DFT results

SiO₂ on strained Si₀.₅Ge₀.₅(001) lattice-matched in plane to Si, O vacancy (charge 0; 0.4 Å into the Si0.5Ge0.5 from the interface; nearest its centre are Si at 1.4 Å, Si at 1.4 Å and O at 2.5 Å) in a stack by PBEsol on HSE06 geometries (remark: atoms' shifts narrowly missed their lab check; one small model of the interface; the alloy is an ordered stand-in) => initial-state O 1s binding energy shift due to the defect, for a single atom 3.3 Å from the defect centre 0.06 eV, initial-state Ge 2p binding energy shift due to the defect, for a single atom 3.3 Å from the defect centre 0.03 eV, initial-state Ge 2p binding energy shift due to the defect, for a single atom 3.7 Å from the defect centre -0.03 eV, initial-state Si 2p binding energy shift due to the defect, for a single atom 3.8 Å from the defect centre -0.01 eV, initial-state Si 2p binding energy shift due to the defect, for a single atom 3.9 Å from the defect centre -0.05 eV, defect-induced chemical shift of the silicon 2p binding energy (initial state, one atom, lower-valued of 2 environments at 4.1 Å from the defect centre) -0.01 eV
amorphous HfO2 on amorphous Al2O3, interstitial H (charge +1; 0.7 Å into the amorphous HfO2 from the interface; nearest its centre are H at 0.0 Å, O at 1.0 Å and O at 1.6 Å) in a stack by PBEsol on HSE06 geometries (remark: atoms' shifts narrowly missed their lab check; one small model of the interface; includes a wider rearrangement of the stack) => initial-state O 1s binding energy shift due to the defect, for a single atom 1.0 Å from the defect centre 0.88 eV, initial-state O 1s binding energy shift due to the defect, for a single atom 1.6 Å from the defect centre 0.05 eV, initial-state Al 2p binding energy shift due to the defect, for a single atom 2.5 Å from the defect centre 0.30 eV, initial-state O 1s binding energy shift due to the defect, for a single atom 2.5 Å from the defect centre 0.18 eV, defect-induced chemical shift of the hafnium 4f binding energy (initial state, one atom, lower-valued of 2 environments at 2.7 Å from the defect centre) -0.07 eV, defect-induced initial-state Hf 4f binding-energy shift for one atom 2.7 Å from the defect center (higher-valued of 2 site types at that distance) 0.25 eV
amorphous Al2O3 on amorphous SiO2, interstitial H (charge +1; 1.5 Å into the amorphous SiO2 from the interface; nearest its centre are H at 0.0 Å, O at 1.0 Å and O at 2.0 Å) in a stack by PBEsol on HSE06 geometries (remark: atoms' shifts narrowly missed their lab check; one small model of the interface; includes a wider rearrangement of the stack) => initial-state O 1s binding energy shift due to the defect, for a single atom 2.0 Å from the defect centre 0.72 eV, initial-state Al 2p binding energy shift due to the defect, for a single atom 2.3 Å from the defect centre 0.29 eV, initial-state O 1s binding energy shift due to the defect, for a single atom 2.7 Å from the defect centre 0.15 eV, initial-state O 1s binding energy shift due to the defect, for a single atom 2.8 Å from the defect centre 0.02 eV
Ti₃AlC(001)/a-HfO₂/Ti₃AlC(001) stack, La on Hf's site (2.7 Å into the amorphous HfO2 from the electrode's outer plane; nearest its centre are La at 0.0 Å, O at 2.3 Å and O at 2.3 Å) in a stack by PBEsol on r²SCAN geometries (remark: atoms' shifts narrowly missed their lab check; one small model of the interface; the stack's own moments are left out) => defect-induced O 1s core-level binding energy shift (initial-state approximation, mean of 2 atoms at 2.3 Å from the defect centre) -0.32 eV, initial-state O 1s binding energy shift due to the defect, for a single atom 2.4 Å from the defect centre -0.30 eV, defect-induced chemical shift of the oxygen 1s binding energy (initial state, one atom, lower-valued of 2 environments at 2.5 Å from the defect centre) -0.34 eV, defect-induced initial-state O 1s binding-energy shift for one atom 2.5 Å from the defect center (higher-valued of 2 site types at that distance) -0.27 eV, initial-state O 1s binding energy shift due to the defect, for a single atom 3.1 Å from the defect centre 0.13 eV, initial-state Al 2p binding energy shift due to the defect, for a single atom 3.2 Å from the defect centre 0.00 eV
metal-insulator-metal stack (amorphous Al₂O₃, TaN(001) electrodes, O excess of 4.8 atoms/nm²), F on O's site (2.1 Å into the amorphous Al2O3 from the electrode's outer plane; nearest its centre are F at 0.0 Å, Al at 1.9 Å and Ta at 2.2 Å) in a stack by PBEsol on r²SCAN geometries (remark: atoms' shifts narrowly missed their lab check; one small model of the interface; the stack has a lower, rebuilt form) => defect-induced initial-state O 1s binding-energy shift averaged over 2 atoms 2.8 Å from the defect center (higher-valued of 2 site types at that distance) 0.08 eV, defect-induced chemical shift of the nitrogen 1s binding energy (initial state, one atom, lower-valued of 2 environments at 2.9 Å from the defect centre) 0.05 eV, defect-induced initial-state N 1s binding-energy shift for one atom 2.9 Å from the defect center (higher-valued of 2 site types at that distance) 0.13 eV, initial-state O 1s binding energy shift due to the defect, for a single atom 2.9 Å from the defect centre 0.10 eV, initial-state N 1s binding energy shift due to the defect, for a single atom 3.0 Å from the defect centre -0.01 eV, initial-state O 1s binding energy shift due to the defect, for a single atom 3.0 Å from the defect centre 0.01 eV
HfO₂/SiO₂ (IL)/Si(001), O vacancy (charge 0; 0.5 Å into the amorphous SiO2 from the SiO2/HfO2 interface nearest the channel's upper face; nearest its centre are Si at 1.5 Å, O at 2.0 Å and Hf at 2.0 Å) in a stack by PBEsol on HSE06 geometries (remark: atoms' shifts narrowly missed their lab check; one small model of the interface) => initial-state O 1s binding energy shift due to the defect, for a single atom 3.2 Å from the defect centre -0.03 eV, defect-induced chemical shift of the silicon 2p binding energy (initial state, one atom, lower-valued of 2 environments at 3.4 Å from the defect centre) -0.15 eV, defect-induced initial-state Si 2p binding-energy shift for one atom 3.4 Å from the defect center (higher-valued of 2 site types at that distance) 0.36 eV, initial-state O 1s binding energy shift due to the defect, for a single atom 3.5 Å from the defect centre 0.01 eV, initial-state Si 2p binding energy shift due to the defect, for a single atom 3.8 Å from the defect centre -0.15 eV
metal-insulator-metal stack (amorphous SiO₂, Ru(0001) electrodes, O excess of 1.1 atoms/nm²), Ti on Si's site (2.6 Å into the amorphous SiO2 from the electrode's outer plane; nearest its centre are Ti at 0.0 Å, O at 1.8 Å and O at 1.8 Å) in a stack by PBEsol on r²SCAN geometries (remark: atoms' shifts narrowly missed their lab check; one small model of the interface) => initial-state O 1s core-electron binding energy shift (ΔCEBE) induced by the defect on one atom lying 1.8 Å from its centre, the 3rd of 3 classes at that radius from highest to lowest value -0.47 eV, defect-induced ΔEB(O 1s) (initial state, one atom 1.8 Å from the defect center, 2nd highest of 3 distinct values there) -0.39 eV, defect-induced chemical shift of the oxygen 1s binding energy (initial state, one atom, highest value among 3 environments at 1.8 Å from the defect centre) 0.42 eV, initial-state O 1s binding energy shift due to the defect, for a single atom 1.9 Å from the defect centre 0.53 eV, initial-state Ru 3d binding energy shift due to the defect, for a single atom 3.0 Å from the defect centre -0.06 eV, initial-state Ru 3d binding energy shift due to the defect, for a single atom 3.1 Å from the defect centre -0.04 eV
Ge(110) with an overlayer of GeO₂, Ge dangling bond (backed by three Ge) (charge -1; 0.5 Å into the Ge from the interface; nearest its centre are Ge at 0.0 Å, Ge at 2.5 Å and Ge at 2.5 Å) in a stack by PBEsol on HSE06 geometries (remark: atoms' shifts narrowly missed their lab check; one small model of the interface) => initial-state O 1s binding energy shift due to the defect, for a single atom 4.2 Å from the defect centre -0.21 eV
atomistic model 4 of SiO₂ on the basal planes of 4H-SiC, regular C-C bond with added NH (charge 0; 0.1 Å into the 4H-SiC from the interface at the Si face (0001) of 4H-SiC; nearest its centre are N at 0.9 Å, C at 0.9 Å and H at 1.2 Å) in a stack by PBEsol on HSE06 geometries (remark: atoms' shifts narrowly missed their lab check; one small model of the interface; a bond of the stack has broken; the named bond stays whole, and another breaks) => initial-state O 1s binding energy shift due to the defect, for a single atom 3.5 Å from the defect centre -0.15 eV, initial-state Si 2p binding energy shift due to the defect, for a single atom 3.6 Å from the defect centre 0.05 eV, initial-state Si 2p binding energy shift due to the defect, for a single atom 3.7 Å from the defect centre 0.01 eV, initial-state Si 2p binding energy shift due to the defect, for a single atom 3.8 Å from the defect centre -0.03 eV, initial-state O 1s binding energy shift due to the defect, for a single atom 3.8 Å from the defect centre 0.12 eV, initial-state C 1s binding energy shift due to the defect, for a single atom 3.8 Å from the defect centre -0.01 eV
non-crystalline HfO₂ on top of a single WS₂ monolayer, O dangling bond (backed by three Hf) (charge +1; 1.5 Å into the amorphous HfO2 from the interface; nearest its centre are O at 0.0 Å, O at 1.5 Å and Hf at 2.2 Å) in a stack by PBEsol on HSE06+D3(BJ) geometries (remark: atoms' shifts narrowly missed their lab check; one small model of the interface; the defect has rebonded away from its first site) => initial-state O 1s binding energy shift due to the defect, for a single atom 0.0 Å from the defect centre 2.08 eV, initial-state O 1s binding energy shift due to the defect, for a single atom 1.5 Å from the defect centre 3.23 eV, initial-state Hf 4f binding energy shift due to the defect, for a single atom 2.2 Å from the defect centre 0.19 eV, initial-state Hf 4f binding energy shift due to the defect, for a single atom 2.3 Å from the defect centre 0.11 eV, initial-state O 1s binding energy shift due to the defect, for a single atom 2.7 Å from the defect centre 0.22 eV, defect-induced chemical shift of the oxygen 1s binding energy (initial state, one atom, lower-valued of 2 environments at 2.9 Å from the defect centre) 0.16 eV
W(110)/monoclinic HfO₂(010)/W(110) with an excess of 5.6 O atoms nm⁻², interstitial H (1.3 Å outside the electrode's outer plane; nearest its centre are H at 0.0 Å, W at 1.9 Å and W at 1.9 Å) in a stack by PBEsol on r²SCAN geometries (remark: atoms' shifts narrowly missed their lab check; one small model of the interface) => initial-state O 1s binding energy shift due to the defect, for a single atom 2.9 Å from the defect centre 0.03 eV, initial-state W 4f binding energy shift due to the defect, for a single atom 2.9 Å from the defect centre 0.02 eV, initial-state W 4f binding energy shift due to the defect, for a single atom 3.0 Å from the defect centre -0.01 eV, initial-state O 1s binding energy shift due to the defect, for a single atom 3.1 Å from the defect centre -0.01 eV, initial-state O 1s binding energy shift due to the defect, for a single atom 3.4 Å from the defect centre 0.13 eV, initial-state Hf 4f binding energy shift due to the defect, for a single atom 3.4 Å from the defect centre 0.01 eV
amorphous SiO₂ capped with amorphous HfO₂, interstitial O (charge -2; 1.4 Å into the amorphous SiO2 from the interface; nearest its centre are O at 0.0 Å, Si at 1.6 Å and Hf at 2.0 Å) in a stack by PBEsol on HSE06 geometries (remark: atoms' shifts narrowly missed their lab check; one small model of the interface; includes a wider rearrangement of the stack; a lower structure may be missing) => initial-state O 1s binding energy shift due to the defect, for a single atom 3.0 Å from the defect centre -0.46 eV, initial-state O 1s binding energy shift due to the defect, for a single atom 3.2 Å from the defect centre -0.17 eV, initial-state Si 2p binding energy shift due to the defect, for a single atom 3.3 Å from the defect centre -0.53 eV, initial-state O 1s binding energy shift due to the defect, for a single atom 3.3 Å from the defect centre -0.43 eV, defect-induced chemical shift of the oxygen 1s binding energy (initial state, one atom, lower-valued of 2 environments at 3.4 Å from the defect centre) -0.46 eV, defect-induced initial-state O 1s binding-energy shift for one atom 3.4 Å from the defect center (higher-valued of 2 site types at that distance) -0.32 eV